First-principles data

hexagonal Ru (P6_3/mmc), migration of the boron interstitial / PBEsol on rescaled r²SCAN geometries (remark: the same calculation in r2SCAN missed its lab check on diffusivities) / migration energy Em along [001] excluding zero-point energy: 1.81 eV / Em along [001] (incl. r2SCAN ZPE): 1.78 eV
non-crystalline In-Zn oxide of metal composition In:Zn = 1:2, O vacancy (charge +1; the missing O was bonded to 2 In and 2 Zn; nearest metals In at 1.7 Å, Zn at 2.2 Å, Zn at 2.5 Å, In at 2.6 Å and Zn at 2.9 Å) / r²SCAN (remark: not checked against measurements; a learned potential made the glass; it may ionize in a larger cell; this form is never the stable one in HSE06) / rms EPR linewidth ΔB_rms (whole pattern, In, Ga and H hyperfine structure): 271.8 mT / rms width of the whole ESR spectrum from In, Ga and H hyperfine coupling with the dominant nucleus omitted: 8.7 mT / normalized participation ratio of the spin density (~160-atom cell): 0.057
layer of atomic F on the Si-terminated C54-TiSi2(111) surface, axes a < b < c, 4.4 F atoms/nm² / r²SCAN+rVV10 on rescaled rev-vdW-DF2 geometries (remark: the same calculation in rev-vdW-DF2 missed its lab check on pure metals; the clean surface is partly reconstructed; metastable, as a structure with another adatom moved lies lower) / mean adsorption energy per F atom (F taken from gaseous HF minus ½ H2, negative if exothermic): -1.18 eV
hydroxylated α-quartz SiO2(0001) (9.7 geminal silanols/nm²), etch step (*O)SiF3 + H2S(g) → *OH + SiF3(SH)(g) (H2S breaking the last Si-O back bond; once the site has reacted with 1 HF), A_cell = 1.44 nm² / HSE06-D3(BJ)//r²SCAN+rVV10 (remark: r2SCAN+rVV10 missed its lab check on barriers) / E_act (adsorbed reactants → TS): 1.94 eV / barrier height relative to the separated reactants: 1.49 eV / Ea,rev (from adsorbed products): 1.29 eV
the aqueous cleavage of the Si-N bond of SiH(NH2)2-NHSiH3 (a cluster model of hydrogen-rich nitride or polysilazane) by OH⁻, 3 further explicit waters, etchant at 1 mol/L, associative path / r²SCAN-D4/SMD//B3LYP-D4 (remark: this method missed its lab check; ωB97M-V's Si-N barriers are far below those from measured etch rates) / free energy of activation ΔG_act (25 °C, max. rise from reactants or any prior minimum): 51.5 kJ mol⁻¹ / log10 of the pseudo-first-order Eyring rate constant per bond in s⁻¹ at 25 °C and 1 mol/L etchant: 3.8
substitutional F at the O site in a-InGaZnO with In:Ga:Zn = 5:1:6, O site originally coordinated by two Zn at 2.02 and 2.03 Å and two In at 2.17 and 2.19 Å / HSE06 (remark: a learned potential made the glass; not checked against measurements; one site in one model) / reaction energy Er for occupying the vacant O site from ½F2 (charge state going from 0 to +1, electron chemical potential at the CBM, negative if downhill): -4.60 eV / reaction energy Er for occupying the vacant O site from ½F2 (charge state going from +2 to +1, electron chemical potential at the CBM, negative if downhill): -4.07 eV
a free-standing (110) film of 4 cation layers cut from tetragonal (P42/nmc) Hf0.5Zr0.5O2, indexed on a 3.6 × 3.6 × 5.2 Å cell, Hf and Zr in alternate planes, in-plane lattice relaxed, with areas as cut, bare, held to its symmetry / r²SCAN+rVV10 (remark: not checked against measurements; keeps its phase only while its symmetry is held; the k-mesh can miss a band edge) / electron affinity from the bulk CBM, averaged over both surfaces: 3.57 eV
a-InGaZnO4 (low density, 5.53 g/cc), Ga atom (bonded to 4 O; 2.94 Å from the defect) at interstitial H (charge -1; as a hydroxyl; nearest metals In at 2.5 Å, In at 2.7 Å, Ga at 2.9 Å, In at 3.0 Å and Ga at 3.0 Å) / r²SCAN (remark: such values missed their lab check; a learned potential made the glass; it may ionize in a larger cell; metals trap two of the electrons, and in HSE06 such forms are almost never as stable as charge +1) / ⁷¹Ga quadrupolar coupling constant C_Q: -7.9 MHz / electric-field-gradient (EFG) asymmetry η: 0.85